amorphous SiO2 surface with Si-CH3 species at an areal density of 4.1 nm⁻², Zr atom (in a molecule with no bond to the surface; bonded to 3 N and 5 C) of intact adsorbed ZrCp(NMe2)3, coverage 0.69 per nm² by r2SCAN on r2SCAN+rVV10 geometries (remark: one small patch, and a learned potential made the glass) -> Bader charge of Zr (ground state) 2.28 e, Bader charge of Zr (with the core hole, counting its charge) 2.15 e, adsorbate's gain of Bader electrons with the core hole (which overstates the charge transfer) 0.05
Si2H6 on the bare titanium (0001) surface, coverage 0.84 per nm², reacted: split into Si2H2 (on Ti) and 4 × H (on Ti), 4 Si-H bonds opened by RPBE (remark: may include a change of the slab's magnetic state; the slab's magnetism is unchecked) -> shortest bond from adsorbate Si to surface Ti 2.48 Å
Si (elemental silicon), B_{Si}–Au_{Si} center, charge 0, spin 1, about C1 symmetry, nucleus: Si with 4 Si at 2.35 to 2.39 Å, 3.6 Å from the atom with the most spin by HSE06 (remark: the ground state is unsure; the isotropic part lacks core polarization) -> isotropic ²⁹Si hyperfine coupling a -18.6 MHz, axial ²⁹Si hyperfine coupling b (A∥ = a + 2b) -3.21 MHz
gas-phase dissociative ionization e⁻ + MoCpMe(CO) → MoMe(CO) + Cp⁺ + 2 e⁻ by ωB97M-V//ωB97X-D3(BJ) (remark: not checked against measurements; a ground state's spin is unsure) -> thermochemical threshold energy at 0 K 12.21 eV
process Si(NH2)3(NHCH3) + H2O → CH3(NH2) + Si(OH)(NH2)3 in the aqueous phase, undissociated molecules at 1 mol/L in pure water, no explicit solvent by PBE0-D3(BJ)/SMD//B3LYP-D4 (remark: checked against only a few measurements) -> Gibbs energy of reaction at 25 °C -54.3 kJ/mol
O vacancy with added F near the amorphous SiO2/amorphous InGaZnO4 interface, 1.3 Å into the amorphous InGaZnO4 from interface 1 by r2SCAN (remark: one site in one model; not checked against measurements) -> binding energy (positive if bound) relative to a free F atom (charge +1 before and after) 6.10 eV
the reaction CF3C(O)2CHC(CF3)O* → CF2C(O)CHC(CF3)(O)O* + F* on Cu(111) by harmonic transition-state theory on RPBE//rev-vdW-DF2 -> log10 of the forward rate constant in s⁻¹ (200 °C) 1.4, log10 of the forward rate constant in s⁻¹ (300 °C) 3.5, log10 of the forward rate constant in s⁻¹ (400 °C) 4.9, log10 of the backward rate constant in s⁻¹ (300 °C, per site at unit coverages) 10.9
gaseous RhF⁺, cation of: rhodium monofluoride by ωB97M-V//ωB97X-D3(BJ) -> ground-state spin multiplicity 4
amorphous SiBCN with 8% H (modelled as Si28B24N54C8H10), reaction Si-C + NH3 → Si-NH2 + H-C of one molecule with one Si-C bond, at one 1.93 Å bond picked for a low transition state, with the attacked Si bonded to 3 N and 1 C, and the leaving C to 2 B and 2 Si at angles of 95°, 112° and 129° to the bond by PBE0-D3(BJ) on r2SCAN+rVV10 geometries (remark: the same calculation in r2SCAN+rVV10 missed its lab check on reaction energies; the glass is a bond-switching model; this glass's gap and easiest reactions may be those of defects) -> reaction energy (from the free gas and the empty glass, negative if favourable) -0.69 eV
InP (indium monophosphide) in F-43m, ordered alloy formed by replacing 1 out of every 8 In atoms with Sc, neutral In7ScP8 cell of symmetry F-43m, in tension along [111], other stresses relaxed by HSE06 on r2SCAN geometries (remark: on a coarse k-mesh that may miss the band edges) -> band gap (from the highest filled to the lowest empty level, so zero if the guest adds carriers, at r2SCAN's highest stress) 0.39 eV
pristine Ru(0001), reaction [C2H3O2]* + Hf(OtBu)4 → OtBu* + [C2H3O2]Hf(OtBu)3* (Hf(OtBu)4 = tetrakis(tert-butoxo)hafnium) at a full inhibitor layer of acetic acid (bound by AcOH → C2H3O2* + ½ H2; 7.6 per nm²), less one molecule per cell,, 1.57 nm² cell by rev-vdW-DF2//r2SCAN+rVV10 (remark: not checked against measurements; from a constrained structure, not a true saddle; its electronic state is in doubt) -> transition-state energy (relative to the separated reactants) 4.69 eV, activation barrier (from the adsorbed state) 5.31 eV
Si0.5Ge0.5(100)-2×1 capped with one H per dimer atom, etch step H2O2(g) → H2O (near the surface, with no covalent bond to it) + O (on its neighbour Ge and the site's own Si), with the surface's Ge-Si parted (the first reaction of H2O2 near the Si-Ge dimer bond of (*Ge)2(*GeH)SiH), at a site where one Si atom starts bonded to H at 1.49, Ge at 2.38, Ge at 2.39, Ge at 2.44 Å, 1.22 nm² cell by transition-state theory on HSE06-D3(BJ)//r2SCAN+rVV10 with a ωB97M-V cluster correction (remark: r2SCAN+rVV10 missed its lab check on barriers; another bond may react more easily; one random arrangement of the alloy) -> log10 of the rate of crossing the barrier in s⁻¹ (from the gas at 1 Torr, per free site, 25 °C) -15.9, log10 of the rate of crossing the barrier in s⁻¹ (from the gas at 1 Torr, per free site, 250 °C) -8.0, log10 of the rate of crossing the barrier in s⁻¹ (from the gas at 1 Torr, per free site, 600 °C) -3.6, log10 of the rate constant of crossing the barrier in s⁻¹ (from the adsorbed state, 25 °C) -9.4, log10 of the rate constant of crossing the barrier in s⁻¹ (from the adsorbed state, 250 °C) -0.2